{"compound": "Mg3Pd4Ga", "space_group": "Im-3m, no. 229", "system": "wavelength: 633, thickness: 10", "method": "PBEsol, for the best-conducting or the mean polarisation", "remark": "above a zero of ε1 at 6.96 eV that is too damped to count", "lowest plasmon energy for the electric field along the most conductive direction or averaged over directions [eV]": 15.29}
{"compound": "Mg2ZnGa2", "space_group": "Fdd2, no. 43", "system": "wavelength: 250, thickness: 10", "method": "PBEsol, for the best-conducting or the mean polarisation", "lowest plasmon energy for the electric field along the most conductive direction or averaged over directions [eV]": 12.60}